First-principles data

Task: estimate the GLLB-SC result for F2Hg (No. 62) (remark: doubtful).
Answer: harmonic average of the effective mass of holes over crystal directions 2.616 m_e

Q: What does N12 give for CuSc3Se7Si (No. 173)?
A: The harmonic average of the effective mass of holes over crystal directions is 0.541 m_e.

Q: What does PBEsol give for Ba2Ge2O7Pb (No. 139) (P = 10 GPa)?
A: The harmonic average of the effective mass of holes over crystal directions is 1.071 m_e.

Task: estimate the PBEsol result for As2BiCa4Mg2Sb (No. 8) (uniaxial strain ∥ [001]: +1%, transverse dimensions constant).
Answer: harmonic average of the effective mass of holes over crystal directions 0.413 m_e, ΔE vs. the undeformed cell 0.449 meV per atom and σ_uniaxial (tensile > 0) 0.579 GPa

Q: What does TASK give for Mg2BeCd3Se6 (P3m1)?
A: The harmonic average of the effective mass of holes over crystal directions is 0.515 m_e.

Q: What does LDA give for S6SeSn4Te (No. 160) (remark: doubtful: the gap is so narrow that the bands may be inverted)?
A: The harmonic average of the effective mass of holes over crystal directions is 0.941 m_e.

Task: estimate the rev-vdW-DF2 result for C2HgN2 (No. 122) (shear strain of +1.5% between the [110] and [001] directions) (remark: doubtful: it relaxed to a cell whose proportions differ from the given one's by over 8%).
Answer: harmonic average of the effective mass of holes over crystal directions 2.074 m_e, ΔE vs. the undeformed cell 0.016 meV per atom and shear stress 0.057 GPa

Task: estimate the MS2 result for NO2TiY (No. 24).
Answer: harmonic average of the effective mass of holes over crystal directions 0.902 m_e